Computed values

Compound & Method & Grain boundary segregation energy per defect [eV] & Grain-boundary energy γ_GB [J/m^2] \\
\hline
Cu Σ11(113) GB + O_i (site 1, 2× supercell) & r²SCAN (on a learned potential's structure, mesh ang: 32) & -0.68 & -0.16 \\